Calculated properties

InB3N4 (P-43m) was studied in LDA, where its average electron effective mass equals 0.86 m_0.

Sr6GeO8 (Fm-3m) was studied in r²SCAN, where its average electron effective mass equals 0.39 m_0.